GGA-PBEsol gives the band of the Ru-C stretch of CH bonded to two C and Ru (one mode per cell) at the reacting site before the step O-Ru(C5H5)* + H2O + H2O → O-Ru(OH)* + CpH + H2O (earlier: RuCp2 binds at O-H and loses Cp as CpH) on α-cristobalite SiO₂(101) surface with 4.9 single silanol groups per nm² (1.6 nm² cell) (remark: such values missed their lab check in r2SCAN+rVV10; less sure, as it couples to atoms that were held) a harmonic vibrational frequency of 463 cm-1.